crystal & symmetry & case & measured & method & remark & result \\
\hline
La12Ga3Al & P4/mmm & - & - & PET-OMat-S (machine-learned potential) & - & isotropic shear modulus μ (Hill approximation) 16.68 GPa; Young's modulus (Voigt–Reuss–Hill average) 43.51 GPa; elastic modulus C$_{11}$ 49.75 GPa; elastic modulus C$_{12}$ 30.83 GPa; elastic modulus C$_{13}$ 30.56 GPa; elastic modulus C$_{33}$ 49.77 GPa \\
LiNiC$_{2}$O$_{6}$ & R-3, no. 148 & - & - & PET-OMat-S (machine-learned potential) & - & isotropic shear modulus μ (Hill approximation) 37.18 GPa; Young's modulus (Voigt–Reuss–Hill average) 91.73 GPa; elastic modulus C$_{11}$ 159.1 GPa; elastic modulus C$_{12}$ 40.00 GPa; elastic modulus C$_{13}$ 13.42 GPa; elastic modulus C$_{33}$ 91.80 GPa \\
naldrettite (Pd$_{2}$Sb) & - & - & - & MACE-MPA-0 (machine-learned potential) & - & isotropic shear modulus μ (Hill approximation) 32.65 GPa; Young's modulus (Voigt–Reuss–Hill average) 89.56 GPa; polycrystalline Poisson's ratio ν (Hill average) 0.372; isotropic aggregate V$_{P}$ 3.950 km/s; transverse elastic wave velocity in the polycrystal 1.785 km/s; Debye temperature Θ$_{D}$ from the average sound velocity 228.3 K \\
KBaBi & P-62m, no. 189 & - & - & PET-OMat-S (machine-learned potential) & - & isotropic shear modulus μ (Hill approximation) 10.88 GPa; Young's modulus (Voigt–Reuss–Hill average) 27.32 GPa; elastic modulus C$_{11}$ 31.24 GPa; elastic modulus C$_{12}$ 12.72 GPa; elastic modulus C$_{13}$ 11.14 GPa; elastic modulus C$_{33}$ 35.53 GPa \\
Ni$_{4}$Au$_{3}$ & I4/mmm, no. 139 & - & - & r2SCAN & doubtful & isotropic shear modulus μ (Hill approximation) 41.51 GPa; Young's modulus (Voigt–Reuss–Hill average) 115.4 GPa; elastic modulus C$_{11}$ 241.3 GPa; elastic modulus C$_{12}$ 144.1 GPa; elastic modulus C$_{13}$ 161.3 GPa; elastic modulus C$_{33}$ 176.8 GPa \\
Ga$_{4}$AlP$_{5}$ & I-4m2, no. 119 & - & - & PET-OMat-S (machine-learned potential) & - & isotropic shear modulus μ (Hill approximation) 49.06 GPa; Young's modulus (Voigt–Reuss–Hill average) 121.2 GPa; elastic modulus C$_{11}$ 150.3 GPa; elastic modulus C$_{12}$ 25.40 GPa; elastic modulus C$_{13}$ 53.33 GPa; elastic modulus C$_{33}$ 122.2 GPa \\
Co$_{2}$BiO$_{6}$ & P-31m, no. 162 & - & - & PET-OMat-S (machine-learned potential) & - & isotropic shear modulus μ (Hill approximation) 72.30 GPa; Young's modulus (Voigt–Reuss–Hill average) 181.4 GPa; elastic modulus C$_{11}$ 257.1 GPa; elastic modulus C$_{12}$ 101.2 GPa; elastic modulus C$_{13}$ 75.31 GPa; elastic modulus C$_{33}$ 146.0 GPa \\
TeS & P1, no. 1 & - & - & PBEsol & - & isotropic shear modulus μ (Hill approximation) 16.35 GPa; Young's modulus (Voigt–Reuss–Hill average) 40.67 GPa; polycrystalline Poisson's ratio ν (Hill average) 0.244; isotropic aggregate V$_{P}$ 3.089 km/s; transverse elastic wave velocity in the polycrystal 1.798 km/s \\
PbGeAs$_{2}$O$_{8}$ & C2/m, no. 12 & using the BaGeAs$_{2}$O$_{8}$ cell parameters & - & PBEsol & - & isotropic shear modulus μ (Hill approximation) 35.84 GPa; Young's modulus (Voigt–Reuss–Hill average) 88.70 GPa; polycrystalline Poisson's ratio ν (Hill average) 0.238; isotropic aggregate V$_{P}$ 4.355 km/s; transverse elastic wave velocity in the polycrystal 2.555 km/s \\
AgCu2PTe4 & Ama2 & - & - & PET-OMat-S (machine-learned potential) & - & isotropic shear modulus μ (Hill approximation) 10.94 GPa; Young's modulus (Voigt–Reuss–Hill average) 30.38 GPa; highest Γ-point phonon frequency of the simulation cell 270.4 cm-1; ΔE vs. I-42m order 58.88 meV/atom; polycrystalline Poisson's ratio ν (Hill average) 0.389; isotropic aggregate V$_{P}$ 3.214 km/s \\
Sc$_{6}$Ru$_{3}$Ir$_{2}$ & Immm, no. 71 & - & - & SevenNet-l3i5 (machine-learned potential) & - & isotropic shear modulus μ (Hill approximation) 36.93 GPa; Young's modulus (Voigt–Reuss–Hill average) 100.5 GPa; polycrystalline Poisson's ratio ν (Hill average) 0.360; isotropic aggregate V$_{P}$ 4.647 km/s; transverse elastic wave velocity in the polycrystal 2.174 km/s; Debye temperature Θ$_{D}$ from the average sound velocity 275.5 K \\
Hf$_{3}$Ta$_{2}$VN$_{6}$ & P3m1, no. 156 & - & - & SevenNet-l3i5 (machine-learned potential) & - & isotropic shear modulus μ (Hill approximation) 123.3 GPa; Young's modulus (Voigt–Reuss–Hill average) 323.4 GPa; elastic modulus C$_{11}$ 454.1 GPa; elastic modulus C$_{12}$ 197.7 GPa; elastic modulus C$_{13}$ 195.8 GPa; elastic modulus C$_{33}$ 487.2 GPa \\
Pd$_{3}$Pb$_{4}$ & C2/m, no. 12 & - & - & SevenNet-0 (machine-learned potential) & - & isotropic shear modulus μ (Hill approximation) 13.57 GPa; Young's modulus (Voigt–Reuss–Hill average) 37.99 GPa; polycrystalline Poisson's ratio ν (Hill average) 0.400; isotropic aggregate V$_{P}$ 2.672 km/s; transverse elastic wave velocity in the polycrystal 1.093 km/s; Debye temperature Θ$_{D}$ from the average sound velocity 127.7 K \\
Au2AlGaO4 & R-3m & - & - & PET-OMat-S (machine-learned potential) & - & isotropic shear modulus μ (Hill approximation) 63.88 GPa; Young's modulus (Voigt–Reuss–Hill average) 168.5 GPa; elastic modulus C$_{11}$ 247.9 GPa; elastic modulus C$_{12}$ 86.88 GPa; elastic modulus C$_{13}$ 86.03 GPa; elastic modulus C$_{33}$ 416.9 GPa \\
Hg$_{2}$Zn$_{6}$S$_{7}$Se & P3m1, no. 156 & - & - & Stillinger-Weber (force field) & - & isotropic shear modulus μ (Hill approximation) 27.02 GPa; Young's modulus (Voigt–Reuss–Hill average) 73.17 GPa; elastic modulus C$_{11}$ 124.1 GPa; elastic modulus C$_{12}$ 64.13 GPa; elastic modulus C$_{13}$ 62.36 GPa; elastic modulus C$_{33}$ 126.4 GPa \\
Cs$_{2}$LiCrH$_{6}$ & P-3m1, no. 164 & - & - & PBEsol & - & isotropic shear modulus μ (Hill approximation) 9.97 GPa; Young's modulus (Voigt–Reuss–Hill average) 25.08 GPa; elastic modulus C$_{11}$ 34.35 GPa; elastic modulus C$_{12}$ 13.16 GPa; elastic modulus C$_{13}$ 0.65 GPa; elastic modulus C$_{33}$ 58.06 GPa \\
V$_{2}$SiN$_{2}$S$_{2}$ & P-6m2, no. 187 & - & - & PET-MAD-S 1.6 (machine-learned potential) & - & isotropic shear modulus μ (Hill approximation) 139.5 GPa; Young's modulus (Voigt–Reuss–Hill average) 338.5 GPa; elastic modulus C$_{11}$ 400.1 GPa; elastic modulus C$_{12}$ 133.7 GPa; elastic modulus C$_{13}$ 83.39 GPa; elastic modulus C$_{33}$ 374.3 GPa \\
Ba$_{2}$Zr$_{2}$N$_{5}$ & P4/mmm, no. 123 & - & - & SevenNet-0 (machine-learned potential) & - & isotropic shear modulus μ (Hill approximation) 28.00 GPa; Young's modulus (Voigt–Reuss–Hill average) 76.59 GPa; elastic modulus C$_{11}$ 127.8 GPa; elastic modulus C$_{12}$ 108.2 GPa; elastic modulus C$_{13}$ 69.25 GPa; elastic modulus C$_{33}$ 127.4 GPa \\
KLiTlP & R3m, no. 160 & - & - & PET-OMAD-S (machine-learned potential) & - & isotropic shear modulus μ (Hill approximation) 11.81 GPa; Young's modulus (Voigt–Reuss–Hill average) 30.24 GPa; elastic modulus C$_{11}$ 48.27 GPa; elastic modulus C$_{12}$ 21.09 GPa; elastic modulus C$_{13}$ 11.56 GPa; elastic modulus C$_{33}$ 30.37 GPa \\
BiAsSe$_{3}$ & R3m, no. 160 & - & - & rVV10 & - & isotropic shear modulus μ (Hill approximation) 23.13 GPa; Young's modulus (Voigt–Reuss–Hill average) 58.41 GPa; elastic modulus C$_{11}$ 87.07 GPa; elastic modulus C$_{12}$ 28.80 GPa; elastic modulus C$_{13}$ 26.16 GPa \\
RbKNaBi & P6$_{3}$mc, no. 186 & - & - & LDA & - & isotropic shear modulus μ (Hill approximation) 8.99 GPa; Young's modulus (Voigt–Reuss–Hill average) 22.50 GPa; elastic modulus C$_{11}$ 30.55 GPa; elastic modulus C$_{12}$ 10.04 GPa; elastic modulus C$_{13}$ 7.46 GPa; elastic modulus C$_{33}$ 25.69 GPa \\
BaPtIrSi$_{2}$ & I-4m2, no. 119 & - & - & MACE-MPA-0 (machine-learned potential) & doubtful: it relaxed to a cell whose proportions differ from the given one's by over 8% & isotropic shear modulus μ (Hill approximation) 35.31 GPa; Young's modulus (Voigt–Reuss–Hill average) 89.50 GPa; elastic modulus C$_{11}$ 141.4 GPa; elastic modulus C$_{12}$ 46.42 GPa; elastic modulus C$_{13}$ 44.07 GPa; elastic modulus C$_{33}$ 66.53 GPa \\
Ir$_{7}$Zn & Fm-3m, no. 225 & - & - & GFN1-xTB (tight binding) & - & isotropic shear modulus μ (Hill approximation) 109.0 GPa; Young's modulus (Voigt–Reuss–Hill average) 275.2 GPa; elastic modulus C$_{11}$ 298.5 GPa; elastic modulus C$_{12}$ 140.6 GPa; elastic modulus C$_{44}$ 135.2 GPa; polycrystalline Poisson's ratio ν (Hill average) 0.263 \\
CaCo$_{3}$SiGe$_{3}$O$_{12}$ & R-3, no. 148 & - & - & PBEsol & - & isotropic shear modulus μ (Hill approximation) 104.7 GPa; Young's modulus (Voigt–Reuss–Hill average) 271.7 GPa; elastic modulus C$_{11}$ 388.8 GPa; elastic modulus C$_{12}$ 143.2 GPa; elastic modulus C$_{13}$ 142.6 GPa; elastic modulus C$_{33}$ 381.3 GPa \\
ScTi$_{3}$Bi$_{2}$P$_{2}$ & P-3m1, no. 164 & ordered P3m1 structure with 2% unlike-atom pairs & - & PET-OMAD-S (machine-learned potential) & - & isotropic shear modulus μ (Hill approximation) 51.46 GPa; Young's modulus (Voigt–Reuss–Hill average) 131.6 GPa; highest Γ-point phonon frequency of the simulation cell 405.0 cm-1; polycrystalline Poisson's ratio ν (Hill average) 0.279; isotropic aggregate V$_{P}$ 4.796 km/s; transverse elastic wave velocity in the polycrystal 2.656 km/s \\
InCrGaF$_{6}$ & C2, no. 5 & - & - & PET-OMat-S (machine-learned potential) & - & isotropic shear modulus μ (Hill approximation) 10.83 GPa; Young's modulus (Voigt–Reuss–Hill average) 28.87 GPa; polycrystalline Poisson's ratio ν (Hill average) 0.333; isotropic aggregate V$_{P}$ 3.407 km/s; transverse elastic wave velocity in the polycrystal 1.706 km/s; Debye temperature Θ$_{D}$ from the average sound velocity 219.9 K \\
Cd$_{3}$ZnSe$_{3}$Te & Pmm2, no. 25 & - & - & Stillinger-Weber (force field) & - & isotropic shear modulus μ (Hill approximation) 28.48 GPa; Young's modulus (Voigt–Reuss–Hill average) 72.75 GPa; polycrystalline Poisson's ratio ν (Hill average) 0.277; isotropic aggregate V$_{P}$ 4.019 km/s; transverse elastic wave velocity in the polycrystal 2.232 km/s; Debye temperature Θ$_{D}$ from the average sound velocity 244.2 K \\
ZnTe & R-3m, no. 166 & - & ZnTe (F-43m): shear modulus = 23.5 GPa, Young's modulus = 61.1 GPa & PET-OMAD-S+D3(BJ) (machine-learned potential) & - & isotropic shear modulus μ (Hill approximation) 21.10 GPa; Young's modulus (Voigt–Reuss–Hill average) 52.74 GPa; elastic modulus C$_{11}$ 85.29 GPa; elastic modulus C$_{12}$ 27.31 GPa; elastic modulus C$_{13}$ 14.19 GPa; elastic modulus C$_{33}$ 49.39 GPa \\
MgPtPd$_{2}$ & P4/mmm, no. 123 & - & - & PET-OMat-S (machine-learned potential) & - & isotropic shear modulus μ (Hill approximation) 42.24 GPa; Young's modulus (Voigt–Reuss–Hill average) 115.3 GPa; elastic modulus C$_{11}$ 166.4 GPa; elastic modulus C$_{12}$ 123.3 GPa; elastic modulus C$_{13}$ 133.4 GPa; elastic modulus C$_{33}$ 174.8 GPa \\
Mg$_{3}$Cd$_{2}$ZnO$_{6}$ & P3m1, no. 156 & - & - & MACE-MPA-0+D3(BJ) (machine-learned potential) & - & isotropic shear modulus μ (Hill approximation) 25.79 GPa; Young's modulus (Voigt–Reuss–Hill average) 71.74 GPa; elastic modulus C$_{11}$ 149.2 GPa; elastic modulus C$_{12}$ 86.14 GPa; elastic modulus C$_{13}$ 86.57 GPa; elastic modulus C$_{33}$ 168.1 GPa \\
Hg$_{3}$STe$_{2}$ & Imm2, no. 44 & - & - & r2SCAN & - & isotropic shear modulus μ (Hill approximation) 13.95 GPa; Young's modulus (Voigt–Reuss–Hill average) 37.90 GPa; polycrystalline Poisson's ratio ν (Hill average) 0.358; isotropic aggregate V$_{P}$ 2.873 km/s; transverse elastic wave velocity in the polycrystal 1.351 km/s; Debye temperature Θ$_{D}$ from the average sound velocity 142.3 K \\
TiPtAl$_{2}$ & P2$_{1}$/m, no. 11 & - & - & PET-OMat-S (machine-learned potential) & - & isotropic shear modulus μ (Hill approximation) 61.40 GPa; Young's modulus (Voigt–Reuss–Hill average) 160.4 GPa; polycrystalline Poisson's ratio ν (Hill average) 0.306; isotropic aggregate V$_{P}$ 5.243 km/s; transverse elastic wave velocity in the polycrystal 2.772 km/s; Debye temperature Θ$_{D}$ from the average sound velocity 370.6 K \\